At the DFT (r2SCAN) level, interstitial O in amorphous In-Ga oxide (In:Ga = 2:1) (at a site where it rests at charge 0 as a peroxide ion, with O bonded to In at 2.12 Å, In at 2.19 Å, and O bonded to In at 2.22 Å, In at 2.25 Å, In at 2.35 Å, Fermi level at the conduction band minimum, against ½O2) (remark: a learned potential made the glass; not checked against measurements, and a related check on crystals missed; a single hole may be bound too weakly; one site in one model) shows a charged-state formation energy (q = -1) of 0.50 eV.
According to rev-vdW-DF2, cyclo[CH(SiCl2)CHCHCHCH] in the adsorbed state on the (210) facet of TiSi terminated by silicon (Miller indices for b < c < a) (remark: this method missed its lab check) has a formation energy (gas-phase reference states: HCl, SiH4, CH4, H2) of 2.24 eV.
At the optB88-vdW//rev-vdW-DF2 level, MoO(OH)Cl2 adsorbed on Mo(110) (remark: the same calculation in rev-vdW-DF2 missed its lab check) shows a formation energy referenced to solid Mo and gas-phase HCl, H2O and H2 of -5.44 eV.
At the HISS level, interstitial H near the interface of Si4O5N2 on Si(001) (2.5 Å into the Si from interface 2, bonded to 2 Si at charge +1, bonded to 1 Si at charge -1, Fermi level at the VBM of Si, against H2 molecules) (remark: one site in one model; its depth differs with its charge; not checked against measurements) shows a ΔHf (q = +1) of 0.32 eV and a ΔHf (q = -1) of 2.29 eV.